Simulation summary

PET-OMat-S (machine-learned potential) gives Sc4AlN5 (C2/m) (+2% biaxial strain in the (010) plane) an energy relative to the unstrained cell of 11.86 meV/atom and a mean in-plane stress, positive in tension of 8.455 GPa.

MACE-MPA-0 (machine-learned potential) predicts that ordered CoGe₀.₅Si₀.₅ (P2₁) (+1.8% [010]/[100] shear strain) has an energy relative to the unstrained cell of 1.327 meV/atom and a shear stress of 2.048 GPa.